| Crystal | Symmetry | System | Method | Result |
|---|---|---|---|---|
| Sc2Ni6B | Fm-3m | (111) surface, 4.3 Å film | GGA-PBEsol | DOS within ~0.2 eV of E_F 0.430 states/eV per atom |
| (010) Zr2Co2Al surface | Immm | 7.8 Å thick film | GGA-PBEsol | DOS within ~0.2 eV of E_F 0.724 states/eV per atom |
| TmPd2Sn | Fm-3m | - | r²SCAN | DOS within ~0.2 eV of E_F 2.395 states/eV per atom; average v_F 1.536 10⁵ m/s; near-E_F spin polarization -82.15 %; maximum spin magnetic moment on a single atom 1.597 μ_B |
| ScTiIr | - | (001)-oriented film, ~8 Å thick, indexed on the ordered crystal's axes, outermost Sc replaced by Y | HSE | DOS within ~0.2 eV of E_F 0.515 states/eV per atom; near-E_F spin polarization 2.67 %; maximum spin magnetic moment on a single atom 0.599 μ_B |